DFT results

Crystal & System & Functional & Remark & Atomic s spin population ρ$_s$ in the PAW sphere [electrons] & l = 1 projected spin population in the atom's PAW augmentation sphere [electrons] & d spin density integrated over the atom's PAW sphere [electrons] \\
\hline
InGaZnO$_4$ in the amorphous phase & Zn atom (neighbours O at 1.86, 1.94 and 2.02 Å; nearest metal Zn at 2.84 Å; 2.21 Å from the defect) at an O vacancy with one H 3.5 Å away (charge 0; as H on metal; the missing O was bonded to 1 In, 1 Ga and 2 Zn; the metals nearest to the vacant site are Zn at 1.6 Å, Ga at 2.1 Å, Zn at 2.2 Å, Zn at 2.2 Å and Zn at 3.6 Å) & r²SCAN & a learned potential made the glass; this form is never the stable one in HSE06 & 0.014 & 0.028 & 0.009 \\